formula & space group & case & method & remark & result \\
\hline
InGaPSb & I2_12_12_1, No. 24 & - & LDA & without LO-TO splitting & maximum zone-center phonon frequency (no LO-TO splitting) 326 cm-1 \\
V2CAsP & P2/m, No. 10 & - & r2SCAN+D3(BJ) & - & density of states N(E) averaged over approximately EF ± 0.4 eV 0.416 states/eV per atom; highest zone-center phonon frequency of the computed cell 667.0 cm-1 \\
NbAu3Te4 & P-43m, No. 215 & -2% (110) biaxial strain & HSE06 & - & calculated minimum direct band gap 1.688 eV \\
Cu5Ge & Cmmm, No. 65 & - & PBEsol+D3(BJ) & doubtful: it includes the strain energy of another functional's geometry & E_form -0.02 eV atom⁻¹ \\
AlScSi & I4/mmm, No. 139 & - & PET-OMat-S (machine-learned potential) & without LO-TO splitting & maximum zone-center phonon frequency (no LO-TO splitting) 344 cm-1 \\
GaY2Sb4 & P-4m2, No. 115 & - & HSE06 & - & calculated bandgap 0.00 eV \\
SnAl4 & I4/m, No. 87 & - & HSE06 & - & lowest zone-center optical phonon frequency (negative if imaginary) 111.3 cm-1 \\
silver aluminium telluride (AgAlTe2) & I-42d, No. 122 & uniaxial [110] strain of -0.8% & PBEsol & - & lowest zone-center optical phonon frequency (negative if imaginary) 31.66 cm-1 \\
Si3C & Pmn21 & - & AM05 & - & calculated bandgap 0.00 eV \\
PdMgF6 & Fm-3m, No. 225 & - & PBEsol & - & low-frequency dielectric constant 4.9 \\
SnSSe & I41md & +1.5% uniaxial strain along [110], other dimensions held & BLYP & - & strain energy 0.737 meV/atom; σ_uniaxial (tensile > 0) 0.648 GPa \\
TlHgCl & P4/nmm, No. 129 & - & PET-OMat-S (machine-learned potential) & - & cell volume per atom 33.5 Å^3/atom \\